First-principles data

Sn3As4 (P-43m), at 3 GPa by PBEsol => lowest optical phonon at the zone centre (negative if imaginary) 49.70 cm⁻¹